Calculated properties

crystal  space group  theory  result
InMnKBr₄  P2₁/m  r²SCAN+U+rVV10 shifted to the HSE06 gap  refractive index at 589 nm (along b) 1.95; refractive index at 589 nm (nearly perpendicular to the bc plane) 1.99; refractive index at 589 nm (at 6° from c) 2.02
Pr2O2(CN2)  P-3m1  DFT-r2SCAN  shear modulus 22.1 GPa; Young's modulus 62.3 GPa; Poisson ratio 0.41; density 5.19 g/cm³; hydrostatic bulk modulus 112 GPa; universal anisotropy index 6.5